DFT results

At the GGA-PBEsol level, monoclinic WIrCuAl3 (P2/m, no. 10) shows an average W-site bond length (10 nearest neighbors) of 2.616 Å.
According to r²SCAN, monoclinic WMoGe4 (C2/m, no. 12) has an average W-site bond length (10 nearest neighbors) of 2.711 Å.